Calculations on trigonal Ba3Fe2SnO9 in P-3m1 with rSCAN yield a net magnetic moment of 0.53 μB/atom. Calculations on a (100)-oriented surface of monoclinic Na4GaI5 in C2/m (6.6 Å thick) with DFT-LDA yield an ionization energy of 4.96 eV. With r²SCAN+SOC, we obtain for a W_Ta center (site 3 of 3) in hexagonal Ta5CN4 in P-6m2 (20% W doping) a density of states within about 0.4 eV of the Fermi level of 0.230 states/eV per atom. With HSEsol, we obtain for a (100)-oriented surface of orthorhombic Al2O3 in Cmc21 (19.4 Å thick) an ionization energy of 9.82 eV. With r2SCAN meta-GGA, we obtain for a Sn_Al center (15-fold site) in trigonal Nb3CrAl2C2 in P3m1 (sublattice concentration 1/8) a substitution energy of 0.51 eV. With r2SCAN meta-GGA, we obtain for monoclinic Mn2TiS4 in C2/m a net magnetic moment of 1.10 μB/atom. With DFT-LDA, we obtain for a (100)-oriented surface of tetragonal Rb2CuAuCl6 in I4/mmm (14.0 Å thick) an electron affinity of 5.30 eV. Calculations on Sb substituting for P in Ga3NP2 in Imm2 (1 in 10) with HSE06 hybrid DFT yield a calculated widest gap near the Fermi level of 0.819 eV and a calculated gap between filled and empty levels of 0.819 eV. Calculations on tetragonal MgLa12In3 in P4/mmm with DFT (PBEsol) yield a formation energy of -0.25 eV/atom. Calculations on a S_Se center (5-fold site) in triclinic BaBiSe3 in P-1 (sublattice concentration 1/18) with r²SCAN-L (remark: doubtful: it includes the strain energy of another functional's geometry) yield a substitution energy of -0.11 eV. With WC, we obtain for Ru substituting for Mg in chalcopyrite MgSiP2 in I-42d (1 in 10) (remark: doubtful: it includes the strain energy of another functional's geometry) a substitution energy of 2.27 eV. With SevenNet-0 (machine-learned potential), we obtain for tetragonal Hg3ZnTe4 in I-42m a lowest optical phonon at the zone centre (negative if imaginary) of 20.60 cm⁻¹.